Computed values

LiBiTeO₆ (Imma, orthorhombic), +1.5% (001) biaxial strain, out-of-plane dimension fixed by PET-OMat-S+D3(BJ) (machine-learned potential) → strain-induced change in total energy 4.559 meV/atom, average in-plane stress (tensile positive) 3.002 GPa
AgCrSe₂ (R3m, rhombohedral), (112̄0) in-plane biaxial strain of -3% by PET-OMat-S (machine-learned potential) → strain-induced change in total energy 14.65 meV/atom, average in-plane stress (tensile positive) -3.746 GPa
ordered MnGa₀.₅Al₀.₅Ge (P4mm, tetragonal), -2.4% (110) biaxial strain, out-of-plane dimension fixed by MACE-MPA-0 (machine-learned potential) → strain-induced change in total energy 16.13 meV/atom, average in-plane stress (tensile positive) -7.997 GPa
Pt₂CuAl (P4/mmm, tetragonal), +3% strain applied along the [110] axis by EAM (force field) (remark: doubtful: it relaxed to a cell whose proportions differ from the given one's by over 8%) → strain-induced change in total energy 6.409 meV/atom, σ_uniaxial (tensile > 0) 4.716 GPa
TiOHCl (Pmm2, orthorhombic), (001) in-plane biaxial strain of -0.8% by DFT-LDA (remark: doubtful) → strain-induced change in total energy 1.168 meV/atom, average in-plane stress (tensile positive) -2.143 GPa
CO₂ (C2, monoclinic), (001) in-plane biaxial strain of -3% by PET-MAD-S 1.6+D3(BJ) (machine-learned potential) → strain-induced change in total energy 15.63 meV/atom, average in-plane stress (tensile positive) -9.544 GPa
VTaC₂ (P6̄, hexagonal), (112̄0) in-plane biaxial strain of +1.2% by DFT (PBE) → strain-induced change in total energy 3.153 meV/atom, average in-plane stress (tensile positive) 3.984 GPa
V2SiN2S2 (P-6m2), -2.4% biaxial strain in the (0001) plane by r²SCAN+rVV10 → strain-induced change in total energy 23.52 meV/atom, average in-plane stress (tensile positive) -14.20 GPa
CsAlO₂ (Fd3̄m, cubic), +2% (001) biaxial strain, out-of-plane dimension fixed by PET-OMat-S (machine-learned potential) → strain-induced change in total energy 8.207 meV/atom, average in-plane stress (tensile positive) 3.734 GPa
Pd₃PtAl₃Ge (R3, rhombohedral), (0001) in-plane biaxial strain of -0.8% by PET-OMAD-S (machine-learned potential) → strain-induced change in total energy 1.434 meV/atom, average in-plane stress (tensile positive) -2.001 GPa
ordered Ge₀.₆₂₅Sn₀.₃₇₅ (P3m1, trigonal), -3% (112̄0) biaxial strain, out-of-plane dimension fixed by GFN1-xTB (tight binding) → strain-induced change in total energy 24.36 meV/atom, average in-plane stress (tensile positive) -5.044 GPa
Sn₅Ge (Cm, monoclinic), (010) in-plane biaxial strain of +1.2% by GFN1-xTB (tight binding) → strain-induced change in total energy 2.007 meV/atom, average in-plane stress (tensile positive) 0.757 GPa